## CeU3B3C5 (Pmm2)
MS-B86bl results
density of states within about 0.4 eV of the Fermi level: 1.009 states/eV per atom

## PuPd2Si2 (Fmmm)
DFT (PBEsol) results
density of states within about 0.4 eV of the Fermi level: 1.685 states/eV per atom
largest spin moment on one atom: 4.847 μB